First-principles data

With r2SCAN, we obtain for Rh2MnSi [P4/mmm] a wavelength (dip in reflectance) of 460 nm and a reflectance (dip in reflectance) of 40 %.

With r2SCAN, we obtain for Rh3Ge2 [P-3m1] a wavelength (dip in reflectance) of 550 nm and a reflectance (dip in reflectance) of 45 %.

Calculations on Sr3Ni4Ga4 [I-43m] with r2SCAN yield a wavelength (dip in reflectance) of 670 nm and a reflectance (dip in reflectance) of 48 %.

With r2SCAN, we obtain for InHf5S8 [C2/m] a wavelength (dip in reflectance) of 510 nm and a reflectance (dip in reflectance) of 21 %.